Calculations on rhombohedral PbGeAs2 [#160] with PBE+D3(BJ) yield a density of states at the Fermi level of 0.156 states/eV per atom and a mean Fermi velocity of 3.728 10⁵ m/s.
With r2SCAN+rVV10, we obtain for orthorhombic Sn2PI [#26] (biaxially strained by -0.75% in the (100) plane) a density of states at the Fermi level of 0.213 states/eV per atom.